Computed values

Calculations on Pb$_{2}$ZnS$_{2}$Se in Cmc2$_{1}$ with MACE-MPA-0 (machine-learned potential) (remark: without LO-TO splitting) yield an ω$_{max}$(Γ) of 242 cm^-1.
With r2SCAN, we obtain for CsAgAu$_{2}$Se$_{2}$ in C2/c a density of 6.853 g/cm³, a mean nearest-neighbour (NN) spacing of 2.671 Å, a lattice constant a of 15.67 Å, a b of 6.032 Å, a unit-cell edge length c of 10.94 Å and a β angle of the conventional unit cell of 132.0 deg.
With r2SCAN50, we obtain for Ba$_{2}$OHI in P$\bar{1}$ (P-1 order with 57% unlike pairs) (remark: doubtful: it includes the strain energy of another functional's geometry) a configurational energy (C2/m ordering taken as zero) of -1.010 meV atom⁻¹.
Calculations on PdGeSe4 in P2/m with r2SCAN+rVV10 (remark: doubtful: it includes the strain energy of another functional's geometry) yield an E$_{f}$ of -0.3 eV atom⁻¹.
With DD-RSH-CAM, we obtain for B$_{5}$P$_{2}$AsSb$_{2}$ in P1 (P1 order with 56% unlike pairs) a calculated energy band gap of 1.5 eV.
With PET-OMat-S (machine-learned potential), we obtain for Sc$_{4}$RuPd$_{2}$Zn in R$\bar{3}$m a lowest q = 0 optical phonon frequency ν$_{opt}$ (minus sign if imaginary) of 82.45 cm^-1.
Calculations on XeC$_{2}$O$_{4}$F$_{2}$ in C2/m (at 1.5 GPa) with HSE06+D3(BJ) yield a calculated minimum direct energy gap of 5.398 eV.
Calculations on Al$_{4}$BP$_{5}$ in R3m with HSE12 yield a calculated energy band gap of 2.2 eV.
With r2SCAN, we obtain for Ca$_{2}$ScMoO$_{6}$ in C2/m (remark: doubtful) a magnetic moment per atom of 0.1 μ_B/atom.
Calculations on In4B3N6P in R3m with PET-OMat-S (machine-learned potential) yield a lowest q = 0 optical phonon frequency ν$_{opt}$ (minus sign if imaginary) of -216.9 cm^-1.
Calculations on LaFeO$_{3}$ in R$\bar{3}$c (spins 90° spiral) with r2SCAN yield a magnetic moment per atom of 0.0 μ_B/atom. In the lab, LaFeO3 (orthorhombic perovskite, Pnma) shows a saturation moment per atom of 0.0088 μB (single crystal, in a saturating field, weak ferromagnetic moment of canted antiferromagnet, bulk).
Calculations on Rb$_{2}$PbBr$_{2}$I$_{2}$ in I4/mmm with LAK yield a reciprocal of the direction-averaged inverse hole effective mass of 0.481 mₑ.
With MACE-MPA-0 (machine-learned potential), we obtain for Ta$_{3}$HfO$_{8}$ in P2/c a volume of 11 A^3/atom.
With LDA, we obtain for Zn$_{2}$PbSe$_{4}$ in I$\bar{4}$ (remark: doubtful: it includes the strain energy of another functional's geometry) an E$_{f}$ of -0.4 eV atom⁻¹.
Calculations on NbMnGa in P63/mmc with LDA (remark: doubtful) yield a spin polarisation near the Fermi level of -36.56 %.
Calculations on Cu$_{2}$ZnGa$_{2}$S$_{5}$ in Cm (+2.4% biaxial strain in the (010) plane, other dimensions held) with r2SCAN yield a calculated energy band gap of 0.6 eV.
With vdW-DF2, we obtain for ordered Sn$_{0.5}$Ge$_{0.5}$ in C2/m (+1.6% biaxial strain in the (001) plane) a density of states N(E) averaged over approximately E$_{F}$ ± 0.2 eV of 0.055 states/eV per atom.
With r2SCAN+rVV10, we obtain for SnWSSe$_{3}$ in Pm a density of states N(E) averaged over approximately E$_{F}$ ± 0.2 eV of 0.230 states/eV per atom.
Calculations on Au7AgCuSn3 in Imm2 with HISS yield a calculated energy band gap of 0.0 eV.
With SevenNet-l3i5 (machine-learned potential), we obtain for V3W2 in R-3m a volume of 14 A^3/atom.
Calculations on AgCu$_{8}$ in C2/m with PBEsol yield a relative energy E$_{rel}$ (reference: P$\bar{3}$1m structure) of -5.44 meV atom⁻¹.
With LDA, we obtain for 2H-BaNiO3 in P63/mmc (+2% biaxial strain in the (11-20) plane) (remark: doubtful) an effective mass of electrons of 1.30 mₑ.
Calculations on Mg2Pt9Pd in P4/mmm with PBEsol yield an E$_{f}$ of -0.4 eV atom⁻¹.
With HSE06, we obtain for La$_{2}$CoCrO$_{6}$ in R$\bar{3}$ (remark: doubtful) a reciprocal of the direction-averaged inverse hole effective mass of 2.462 mₑ.